Calculated properties

* MgPb4S2Se3 (space group R3m), (11-20) surface, 8.3 Å film: DFT-HSE06 (remark: doubtful: the cells may differ in a second way, such as a distortion that only some of them made, so their differences needn't come from the stated change) IP 5.20 eV
* ordered In0.5Ga0.5S(1 0 0) surface (space group P2_1/m, monoclinic), 12.7 Å film: DFT-HSE06 IP 5.46 eV
* ordered Ga0.5Al0.5Se0.5S0.5 (space group P3m1, trigonal), ultrathin sheet, 2 layers: HSE06+D3 (remark: doubtful) IP 5.52 eV
* Pb4SnTe5 (space group I4/mmm), (100) surface, 9.1 Å film: HSE03 IP 4.74 eV